First-principles data

| formula | case | method | remark | result |
|---|---|---|---|---|
| Ru(0001), with a quarter layer of O in hcp hollows (2×2) | reaction Ru(EtCp)2 → C14H17Ru* + H* (by C-H scission, on the surface's metal atoms; Ru(EtCp)2 = bis(ethylcyclopentadienyl)ruthenium) at a full inhibitor layer of butanethiol (bound by BuSH → C4H9S* + ½ H2; 5.7 per nm²), 1.76 nm² cell | rev-vdW-DF2//r2SCAN+rVV10 | not checked against measurements; from a constrained structure, not a true saddle | transition-state energy (relative to the separated reactants) 5.70 eV; activation barrier (from the adsorbed state) 6.15 eV; shift of the transition-state energy by the inhibitor (inhibited less uninhibited surface, each at its best site) 6.51 eV |
| amorphous HfO2 with 6.7 OH per nm² on which Mo(cht)(CO)3 has adsorbed as Mo(cht)(CO)2* with release of CO | reaction Mo(cht)(CO)2* + H2 → MoH(CO)2(cht·H)*, 10 Pa gas pressure, 1.19 nm² cell | transition-state theory on optB88-vdW//r2SCAN+rVV10 | not checked against measurements; a barrierless path may exist; a lower path may exist; one patch of a glass that a learned potential made; the precursor's own reaction is doubtful; the product can fall back, so it assumes a further step that takes 1 s; the reference surface relaxed to a lower form; the saddle may be that of another motion; the surface rearranged as it relaxed | log10 of the net rate per site in s⁻¹, ignoring competing reactions (150 °C) -15.3; log10 of the net rate per site in s⁻¹, ignoring competing reactions (250 °C) -14.4; log10 of the net rate per site in s⁻¹, ignoring competing reactions (350 °C) -13.8; log10 of the net rate per site in s⁻¹, ignoring competing reactions (450 °C) -13.4 |
| a-SiO2 (4.1 OH/nm²) | reaction O-H* + LaCp3 → O-La(C5H5)2* + CpH (LaCp3 = tris(cyclopentadienyl)lanthanum) at a full inhibitor layer of (dimethylamino)trimethylsilane (bound by SiMe3(NMe2) + H* → SiC3H9* + C2H7N; 2.8 per nm²), 10 Pa gas pressure, 1.45 nm² cell | transition-state theory on ωB97M-V//r2SCAN+rVV10 | not checked against measurements; a spectator ligand has slipped on or left its metal; one patch of a glass that a learned potential made; the slab has a lower form; with estimated vibrations | log10 of the net rate per site in s⁻¹, ignoring competing reactions (150 °C) -27.0; log10 of the net rate per site in s⁻¹, ignoring competing reactions (250 °C) -22.2; log10 of the net rate per site in s⁻¹, ignoring competing reactions (350 °C) -18.9 |
| bare TiN(100) slab | dicobalt hexacarbonyl tert-butylacetylene adsorbed, slab cell with a surface area of 1.16 nm² | r2SCAN+rVV10 | the adsorbed molecule has a nearly broken bond | shortest distance from the molecule's O to the surface's Ti 2.23 Å; shortest distance from the molecule's Co to the surface's Ti 2.92 Å; elongation of the molecule's most stretched Co-Co bond on adsorption 29 %; net Bader charge of the adsorbed molecule -1.64 e |
| bare W(110) | MoCl5 adsorbed on a full inhibitor layer of FC6H4NH2 (bound by FC6H4NH2 → C6H5NF* + ½ H2; 2.7 per nm²), 1.48 nm² cell | transition-state theory on r2SCAN+rVV10 | not checked against measurements; each molecule is taken to wait as the bound ion; it binds more strongly between the inhibitors; the adsorbed precursor is ionized, so this holds only at about one per cell; with estimated vibrations | Arrhenius activation energy of molecular desorption (400 °C) 1.68 eV; log10 of the prefactor of molecular desorption in s⁻¹ (400 °C) 16.8; log10 of the rate constant of molecular desorption in s⁻¹ (250 °C) 0.6; log10 of the rate constant of molecular desorption in s⁻¹ (400 °C) 4.3; log10 of the rate constant of molecular desorption in s⁻¹ (550 °C) 6.5 |
| clean Cu(100) surface | MoCl5 adsorbed on a full inhibitor layer of butanethiol (bound by BuSH → C4H9S* + ½ H2; 5.9 per nm²), less one molecule per cell,, slab cell with a surface area of 1.01 nm² | transition-state theory on rev-vdW-DF2//r2SCAN+rVV10 | not checked against measurements; it binds more strongly between the inhibitors; the adsorbed precursor is ionized, so this holds only at about one per cell; the reference layer relaxed to a lower form; with estimated vibrations | Arrhenius activation energy of molecular desorption (400 °C) 1.37 eV; log10 of the rate constant of molecular desorption in s⁻¹ (250 °C) 3.6; log10 of the rate constant of molecular desorption in s⁻¹ (400 °C) 6.6; log10 of the rate constant of molecular desorption in s⁻¹ (550 °C) 8.4 |